DFT results

We ran DFT-r2SCAN on Ag₃NbTaW (space group Pm) and found that its density is 12.78 g/cm³, its mean distance to the nearest neighbour is 2.686 Å, its lattice constant a is 5.300 Å, its lattice constant b is 2.726 Å, its lattice constant c is 7.102 Å and its β of the conventional cell is 98.45 °. When InO₄V (space group F-43m) is calculated with DFT-HSE06, the density is 2.446 g/cm³, the mean distance to the nearest neighbour is 1.741 Å, the lattice constant a is 8.544 Å and the mean distance from the In site to its 4 nearest neighbours is 2.013 Å. In experiments on InO4V (phase not stated), the density is 4.61 g/cm³ (crystalline phase). We ran DFT-r2SCAN on Lu6CoRhNi4 (space group I4/mmm) and found that its density is 11.25 g/cm³, its mean distance to the nearest neighbour is 2.837 Å, its lattice constant a is 4.659 Å, its lattice constant c is 19.67 Å, its mean distance from Rh to its 8 nearest neighbours is 2.859 Å and its mean distance from Co to its 8 nearest neighbours is 2.859 Å. When Al₂As₃Ga₄N₃ (space group P-4m2) is calculated with DFT-r2SCAN, the density is 5.134 g/cm³, the mean distance to the nearest neighbour is 2.116 Å, the lattice constant a is 3.581 Å, the lattice constant c is 15.12 Å and the mean distance from the N site to its 4 nearest neighbours is 2.041 Å. We ran DFT-r2SCAN on GaAlBSb3 (space group Imm2) and found that its density is 5.179 g/cm³, its mean distance to the nearest neighbour is 2.506 Å, its lattice constant a is 4.107 Å, its lattice constant b is 4.124 Å, its lattice constant c is 17.90 Å and its mean distance from the Sb site to its 4 nearest neighbours is 2.546 Å. When OsSi2 (space group P4/mmm) is calculated with DFT-r2SCAN, the density is 9.346 g/cm³, the mean distance to the nearest neighbour is 2.383 Å, the lattice constant a is 2.893 Å, the lattice constant c is 5.230 Å and the mean distance from the Os site to its 8 nearest neighbours is 2.511 Å. Experiment gives OsSi2 (orthorhombic, Cmce) a density of 9.66 g/cm³ (X-ray density, X-ray diffraction). When Ag₄GaZn₂ (space group Cmmm) is calculated with DFT-r2SCAN, the density is 8.812 g/cm³, the mean distance to the nearest neighbour is 2.703 Å and the mean distance from the Ga site to its 12 nearest neighbours is 2.796 Å. When BeCs₄Sb₂ (space group R-3m) is calculated with DFT-r2SCAN, the density is 3.656 g/cm³, the mean distance to the nearest neighbour is 3.177 Å, the lattice constant a is 6.467 Å, the lattice constant c is 29.50 Å and the mean distance from the Sb site to its first shell of neighbours is 2.274 Å. We ran DFT-r2SCAN on Co₃S₄Ta (space group P-43m) (remark: not the ground state; doubtful: the cells may be in different spin or electronic states, so their differences needn't come from the stated change) and found that its density is 5.224 g/cm³, its mean distance to the nearest neighbour is 2.327 Å, its lattice constant a is 5.366 Å and its mean distance from the Ta site to its 4 nearest neighbours is 2.333 Å. When Co₂Rh₃Ta₃ (space group Cmmm) is calculated with DFT-r2SCAN, the density is 14.01 g/cm³, the mean distance to the nearest neighbour is 2.632 Å, the lattice constant a is 7.377 Å, the lattice constant b is 7.969 Å, the lattice constant c is 3.909 Å and the mean distance from Rh to its 12 nearest neighbours is 2.727 Å. When CN₃Ti₄ (space group P2/m) is calculated with DFT-r2SCAN, the density is 5.275 g/cm³, the mean distance to the nearest neighbour is 2.121 Å, the lattice constant a is 5.112 Å, the lattice constant b is 2.954 Å, the lattice constant c is 5.118 Å and the β of the conventional cell is 90.19 °. When O₃Y₂ (space group Pbcn) is calculated with DFT-r2SCAN, the density is 5.320 g/cm³, the mean distance to the nearest neighbour is 2.235 Å, the lattice constant a is 8.323 Å, the lattice constant b is 5.763 Å, the lattice constant c is 5.878 Å and the mean distance from the Y site to its 6 nearest neighbours is 2.296 Å. Experimentally, O3Y2 (cubic, Ia-3) has a density of 5.03 g/cm³ (theoretical density). We ran DFT-r2SCAN on ordered In₀.₅Al₀.₅P (space group Pmn2₁) and found that its density is 3.683 g/cm³, its mean distance to the nearest neighbour is 2.409 Å, its lattice constant a is 4.011 Å, its lattice constant b is 6.966 Å and its lattice constant c is 6.576 Å. When Ta2CO (space group P3m1) is calculated with DFT-r2SCAN, the density is 11.91 g/cm³, the mean distance to the nearest neighbour is 2.011 Å, the lattice constant a is 3.217 Å, the lattice constant c is 6.067 Å and the mean distance from the O site to its 4 nearest neighbours is 2.196 Å. We ran DFT-r2SCAN on YCu2Si2 (space group I4/mmm) and found that its density is 5.797 g/cm³, its mean distance to the nearest neighbour is 2.496 Å, its lattice constant a is 3.966 Å, its lattice constant c is 9.913 Å and its mean distance from the Cu site to its 4 nearest neighbours is 2.374 Å. We ran DFT-r2SCAN on AlZr3 (space group Pmm2) and found that its density is 5.817 g/cm³, its mean distance to the nearest neighbour is 3.056 Å, its lattice constant a is 3.149 Å, its lattice constant b is 5.067 Å, its lattice constant c is 5.379 Å and its mean distance from the Al site to its 12 nearest neighbours is 3.112 Å. When AlZr3 (Pm-3m) is measured, the density is 5.971 g/cm³ (X-ray density).